Computed values

When CH3N(CH)NH2/Ru(0001) is calculated with rev-vdW-DF2, the shortest C–Ru bond length between adsorbate and surface is 2.05 angstrom, the shortest N–Ru bond length between adsorbate and surface is 2.13 angstrom, the largest C-N bond length inside the adsorbate is 1.48 angstrom and the d(N–N) in the adsorbate is 1.49 angstrom.